According to r²SCAN, Sm3NpN4 in P2/c has a n(Sm 5d) per atom summed over filled states of 1.6, an occupied Sm 5d band center relative to the Fermi level of -2.98 eV, a n(Np 6d) per atom summed over filled states of 1.8, an occupied Np 6d band center relative to the Fermi level of -3.45 eV, a n(Np 5f) per atom summed over filled states of 3.8 and an occupied Np 5f band center relative to the Fermi level of -1.41 eV. At the r2SCAN+rVV10 level, Ca4LaY3Se8 in R-3m shows a CIE 1976 lightness of 35, an a* of 17, a CIE b* of -4 and a CIELAB chroma of 18. According to r²SCAN, Al4RuNi3 in P4/mmm, no. 123 has a principal component of the electric field gradient at the ruthenium site of 5.76 ×10²¹ V/m², a η of the EFG at Ru of 0.00, a Ru quadrupolar coupling constant CQ (absolute value) of 64.1 MHz and a frequency of the uppermost Ru NQR line of 19.2 MHz. At the r2SCAN+rVV10 level, the 121Sb Mössbauer spectrum of Y8Sb3Te4S in R-3m shows a Sb isomer shift relative to InSb of 1.70 mm/s, a Sb Mössbauer quadrupole coupling constant e²qQ of 0.85 mm/s, a principal component of the electric field gradient at the antimony site of -1.94 ×10²¹ V/m² and a η of the EFG at Sb of 0.46. At the r²SCAN level, Sn7Rh2Ca3 in Cmmm, no. 65 shows a plasma frequency of 4.01 eV, a Fermi velocity vF (rms) of 5.69 ×10⁵ m/s, an electrical resistivity times electron MFP of 18.4 ×10⁻¹⁶ Ω m², an ωp,min of 2.56 eV, a maximum plasma frequency of 4.58 eV and a product of resistivity and electron mean free path along the most favourable axis of 14.3 ×10⁻¹⁶ Ω m². According to r2SCAN+rVV10, InMgNaCl6 in P-31c, no. 163 has a principal component of the electric field gradient at the chlorine site of 9.72 ×10²¹ V/m², a η of the EFG at Cl of 0.97, a Cl quadrupolar coupling constant CQ (absolute value) of 19.2 MHz and a frequency of the uppermost Cl NQR line of 11.0 MHz. At the r²SCAN level, Pd2RhSc in P4/mmm, no. 123 shows a n(Sc 3d) per atom summed over filled states of 1.7, an occupied Sc 3d band center relative to the Fermi level of -2.53 eV, a n(Rh 4d) per atom summed over filled states of 8.4, an occupied Rh 4d band center relative to the Fermi level of -2.05 eV, a n(Pd 4d) per atom summed over filled states of 9.3 and an occupied Pd 4d band center relative to the Fermi level of -3.06 eV. At the r²SCAN level, Ga2Ta5C3 in R-3m, no. 166 shows a principal component of the electric field gradient at the gallium site of -13.0 ×10²¹ V/m², a η of the EFG at Ga of 0.00, a Ga quadrupolar coupling constant CQ (absolute value) of 53.7 MHz and a frequency of the uppermost Ga NQR line of 26.8 MHz. According to r²SCAN, Au2Mg10Ba in Fmmm, no. 69 has an imaginary part of the interband dielectric function at 3 eV of 6.0 and an imaginary part of the interband dielectric function at 5 eV of 2.1. According to r2SCAN+U, RhMnCa2O6 in C2/m, no. 12 has a 3d-projected local density of states at the Fermi level per eV per calcium atom of 0.038, a 3d-projected local density of states at the Fermi level per eV per manganese atom of 0.059, a 4d-projected local density of states at the Fermi level per eV per rhodium atom of 1.80 and a 2p-projected local density of states at the Fermi level per eV per oxygen atom of 0.28. According to r2SCAN+rVV10, (NH4)2SrFe(CN)6·2H2O in C2/c, no. 15 has a principal component of the electric field gradient at the strontium site of 3.05 ×10²¹ V/m², a η of the EFG at Sr of 0.88, a Sr quadrupolar coupling constant CQ (absolute value) of 22.5 MHz, a frequency of the uppermost Sr NQR line of 3.50 MHz, a principal component of the electric field gradient at the iron site of -0.55 ×10²¹ V/m² and a η of the EFG at Fe of 0.70. According to r2SCAN shifted to the HSE06 gap, SrNH in Pnma has a long-wavelength index of refraction of 2.01, a clamped-ion dielectric permittivity ε(∞) of 4.03, a refractive index at a wavelength of 589 nm of 2.08, a long-wavelength Δn of 0.068, a 589 nm birefringence of 0.084 and an Abbe coefficient of 17.